First-principles data

cubic CdF₂(110)/orthorhombic Bi₂SiO₅(100) interface | r2SCAN+rVV10 with HSE06 band edges | hole barrier from CdF₂ into Bi₂SiO₅: -2.42 eV | electron barrier from Bi₂SiO₅ into CdF₂: -0.937 eV
ferroelectric orthorhombic ZrO₂(210)/hexagonal ZnO(112̄0) | r2SCAN+rVV10 | ideal work of separation (W_sep): 1.51 J/m² | shortest film–substrate distance: 1.97 Å | dipole potential step across the interface: 0.303 eV
cubic SrF₂(111)/L-Mg₂NF(001) | r2SCAN+rVV10 | ideal work of separation (W_sep): 0.570 J/m² | shortest film–substrate distance: 1.96 Å | dipole potential step across the interface: -0.378 eV
rock-salt LiF(100)/rhombohedral InSe(0001) interface | r2SCAN+rVV10 with HSE06 band edges | hole barrier from LiF into InSe: -3.44 eV | electron barrier from InSe into LiF: 7.28 eV
fcc Pt(110)/orthorhombic PbBr₂(001), lattice match 2 | r2SCAN+rVV10 (remark: this method failed a lab check: work of separation) | ideal work of separation (W_sep): 1.09 J/m²
monoclinic Ni₃Sn₄(001)/cubic BaZrO₃(100), lattice match 2 | r2SCAN+rVV10 | shortest film–substrate distance: 2.01 Å | dipole potential step across the interface: 1.42 eV
cubic TiN(100)/cubic BaNbO₃(100) | r2SCAN+rVV10 | ideal work of separation (W_sep): 3.11 J/m² | shortest film–substrate distance: 2.12 Å | ΔΦ (TiN relative to BaNbO₃): 0.207 eV
trigonal Zn₂Cr₇Se₃S₆(112̄4) (No. 162) | r²SCAN | vacuum work function: 4.4 eV
hexagonal BaCuAlSi₂S₇ (No. 169) | r²SCAN | mean atomic volume: 22 Å3/atom
Ia-3 In2O3(110) on Ia-3 Sc2O3(110) | r2SCAN+rVV10 | ideal work of separation (W_sep): 3.09 J/m² | shortest film–substrate distance: 2.09 Å | dipole potential step across the interface: 0.845 eV
tetragonal ErIr₂Pt(221) (No. 123) | GGA-PBEsol | specific surface energy: 2.0 J/m²
cubic Na₂S(110)/cubic Li₂AgSb(110) | r2SCAN+rVV10 | ideal work of separation (W_sep): 0.889 J/m² | shortest film–substrate distance: 2.46 Å | dipole potential step across the interface: -1.62 eV
hexagonal Cr₂AlC(0001)/rock-salt LiF(100) | r2SCAN+rVV10 (remark: this method failed a lab check: work of separation) | ideal work of separation (W_sep): 0.395 J/m²
junction between Ge and InGaAs (25% In) on GaAs(110) | HSE06 + SOC | hole barrier from Ge into In₀.₂₅Ga₀.₇₅As: 0.431 eV | calculated Eg(Ge): 0.711 eV | calculated Eg(In₀.₂₅Ga₀.₇₅As): 0.976 eV
cubic BaF₂(111)/monoclinic YTaO₄(001) interface, lattice match 2 | r2SCAN+rVV10 with HSE06 band edges | hole barrier from BaF₂ into YTaO₄: -1.88 eV | electron barrier from YTaO₄ into BaF₂: 1.33 eV
cubic CaTe(100)/cubic BaTe(100) | r2SCAN+rVV10 | ideal work of separation (W_sep): 0.341 J/m² | shortest film–substrate distance: 3.53 Å | dipole potential step across the interface: 0.224 eV
junction between In₀.₁₂₅Ga₀.₈₇₅As₀.₁₂₅Sb₀.₈₇₅ and InAlAs (56.25% In) on GaSb(110) | HSE06 + SOC | electron barrier from In₀.₁₂₅Ga₀.₈₇₅As₀.₁₂₅Sb₀.₈₇₅ into In₀.₅₆₂₅Al₀.₄₃₇₅As: -0.389 eV | hole barrier from In₀.₁₂₅Ga₀.₈₇₅As₀.₁₂₅Sb₀.₈₇₅ into In₀.₅₆₂₅Al₀.₄₃₇₅As: 0.684 eV | calculated Eg(In₀.₁₂₅Ga₀.₈₇₅As₀.₁₂₅Sb₀.₈₇₅): 0.393 eV | calculated Eg(In₀.₅₆₂₅Al₀.₄₃₇₅As): 0.687 eV
Fm-3m InTe(110) on P42/mnm ZnF2(110), fit 2 | r2SCAN+rVV10 (remark: this method failed a lab check: work of separation) | ideal work of separation (W_sep): 0.447 J/m²
Fm-3m BaF2(111) on Pnma GeS(100) | r2SCAN+rVV10 | ideal work of separation (W_sep): 0.291 J/m² | shortest film–substrate distance: 2.69 Å | dipole potential step across the interface: -0.270 eV
junction between NaNbO₃ and NaSbO₃ on NdGaO₃(001) | a dielectric-dependent hybrid + SOC | hole barrier from NaNbO₃ into NaSbO₃: 0.665 eV | calculated Eg(NaNbO₃): 3.54 eV | calculated Eg(NaSbO₃): 3.60 eV
body-centered tetragonal In(101)/trigonal Mg₄Ta₂O₉(0001) | r2SCAN+rVV10 (remark: this method failed a lab check: work of separation) | ideal work of separation (W_sep): 0.611 J/m²
junction between Ge and SiSn (6.25% Sn) on Si(110) | HSE06 + SOC | electron barrier from Ge into Si₀.₉₃₇₅Sn₀.₀₆₂₅: -0.211 eV | hole barrier from Ge into Si₀.₉₃₇₅Sn₀.₀₆₂₅: 0.816 eV | calculated Eg(Ge): 0.173 eV | calculated Eg(Si₀.₉₃₇₅Sn₀.₀₆₂₅): 0.778 eV
orthorhombic Mg₂Zn₂InNS₄ (No. 29) | r²SCAN | energy relative to competing phases: 49 meV per atom | cohesive energy (E_coh): 3.57 eV atom⁻¹
tetragonal Ti₅Si₄(100)/cubic BAs(111)B, lattice match 3 | r2SCAN+rVV10 | shortest film–substrate distance: 2.06 Å | dipole potential step across the interface: -0.947 eV
trigonal HfTaNb₂P₃S (No. 156) | r²SCAN | theoretical density: 8.54 g/cm3 | energy relative to competing phases: 48 meV per atom | cohesive energy (E_coh): 6.22 eV atom⁻¹ | density of states at the Fermi level: 0.18 per eV per atom
Fm-3m SrTe(100) on P21/c Ba3As14(001) | r2SCAN+rVV10 | ideal work of separation (W_sep): 0.265 J/m² | shortest film–substrate distance: 3.19 Å | dipole potential step across the interface: -0.245 eV
cubic TbHg(100)/hexagonal InN(112̄0), lattice match 2 | r2SCAN+rVV10 | shortest film–substrate distance: 2.22 Å | dipole potential step across the interface: -1.14 eV
SrSnO3/AgNbO3 on KTaO3(001) | a dielectric-dependent hybrid + SOC (remark: this method failed a lab check: barrier for electrons) | electron barrier from SrSnO₃ into AgNbO₃: -0.874 eV
cubic LiI(100)/cubic NaBr(100) interface | r2SCAN+rVV10 with HSE06 band edges | hole barrier from LiI into NaBr: 1.32 eV | electron barrier from NaBr into LiI: 0.945 eV
junction between InAlAs (50% In) and InAlP (87.5% In) on InP(001) | HSE06 + SOC | electron barrier from In₀.₅Al₀.₅As into In₀.₈₇₅Al₀.₁₂₅P: -0.0570 eV | hole barrier from In₀.₅Al₀.₅As into In₀.₈₇₅Al₀.₁₂₅P: 0.201 eV | calculated Eg(In₀.₅Al₀.₅As): 1.43 eV | calculated Eg(In₀.₈₇₅Al₀.₁₂₅P): 1.57 eV
Sc3Ir on amorphous ZrO2 | r2SCAN with HSE06 band edges (remark: a learned potential made the glass; doubtful) | EF − Ev at the interface: 4.35 eV
cubic NaF(100)/orthorhombic CaSc₂O₄(001) | r2SCAN+rVV10 | ideal work of separation (W_sep): 0.884 J/m² | shortest film–substrate distance: 2.29 Å | dipole potential step across the interface: -1.63 eV